According to rev-vdW-DF2, the forward step from cyclo[CCHCH₂CHCHCHCHCH]* to cyclo[CCCH₂CHCHCHCHCH]* + H* on the Al/Cu-terminated (101) surface of θ-CuAl₂ has a breaking C-H bond distance at the TS of 1.66 Å, an abs(ν_imag) at the TS, rigid slab of 1169 1/cm, a net atomic Bader charges summed over the adsorbate in the transition state of -2.08 e and a zero-point vibrational energy correction to the forward reaction barrier of -0.19 eV.
According to RPBE, Ag at the (10-13)[1-210] symmetric tilt grain boundary in hcp Ru (one solute atom per 0.67 nm²) (remark: the same calculation in r2SCAN missed its lab check) has a solute binding energy at the most stable site relative to a substitutional site in bulk Ru, negative if bound of -0.71 eV.